Simulation summary

* fluorite-type strontium chloride: HSE06+D3 D$_{calc}$ 3.108 g/cm3, nearest-neighbor distance averaged over all atoms 3.019 Å, unit cell dimension a 6.971 Å, smallest separation between any strontium atom and another atom 3.019 Å; vs measured: density 3.052 g/cm³ (cubic, 298 K), a = 6.98 Å (C1 (fluorite or antifluorite type))
* RuSn2 in P4/mmm: GGA-PBEsol average DOS within approximately ±0.2 eV of the Fermi level 0.507 states/eV per atom, mean Fermi velocity ⟨v$_F$⟩ 2.946 10⁵ m/s, shear modulus (VRH average) 50.42 GPa, VRH-averaged elastic modulus E 131.5 GPa, C$_{11}$ 200.6 GPa, C$_{12}$ 66.70 GPa
* LuNb2Al4 in I4/mmm: r2SCAN+SOC volume 18.1 A^3/atom
* Ba3SrFe2Se9 in P3m1, at 1.5 GPa: HSE06 hybrid DFT (remark: not the ground state) magnetic moment per atom 0.01 Bohr magnetons per atom
* cobalt mononitride in P$\bar{6}$m2, hexagonal: WC (remark: doubtful: it includes the strain energy of another functional's geometry) formation energy 0.46 eV/atom
* Hf2RuAl3 in P63/mmc, +1.2% uniaxial strain along [11-20]: r2SCAN meta-GGA calculated band-gap energy 0.00 eV
* SnPt$_4$S$_7$Se$_3$ in P3m1, trigonal, at p = 6 GPa: OFR2 average DOS within approximately ±0.4 eV of the Fermi level 0.150 states/eV per atom
* MoS3 in Pnma, +2.4% biaxial strain in the (001) plane, other dimensions held: r2SCAN+rVV10 effective mass of electrons 1.34 m₀
* Nb2MoAl in P4/mmm: HSE06 hybrid DFT (remark: doubtful: it includes the strain energy of another functional's geometry) relative energy E$_{rel}$ (reference: Fm$\bar{3}$m ordering) -74.62 meV per atom
* Sr2IrO4 in P4/mmm, -2% biaxial strain in the (100) plane: HSE06 hybrid DFT calculated band-gap energy 1.87 eV; vs measured: unstrained Sr2IrO4 (I41/acd): band gap 0.62 eV (charge gap)
* BeHg3SeTe3 in Amm2, at 3 GPa: r2SCAN meta-GGA longest Be bond length in the first coordination shell 2.510 Å, relative volume variation -5.535 %
* Co$_3$Ga$_2$Zn$_2$ in R$\bar{3}$m, rhombohedral: PET-OMat-S (machine-learned potential) lowest ω$_{opt}$(Γ) (< 0 if imaginary) 96.28 cm-1
* Ga$_2$Al$_5$P$_4$As$_3$ in R3m, rhombohedral, (10$\bar{1}$0) in-plane biaxial strain of +1.5%: PBEsol+D3(BJ) calculated lowest direct bandgap 1.439 eV
* molybdenum diarsenide in C2/m, monoclinic: GGA-PBEsol average DOS within approximately ±0.2 eV of the Fermi level 0.349 states/eV per atom
* GaLuO$_3$ in Cmcm, orthorhombic: TASK effective mass of electrons 0.38 m₀
* BaYCuS$_2$Te in Cmcm, orthorhombic: GGA-PBEsol hole eff. mass (directional harmonic avg.) 0.394 m₀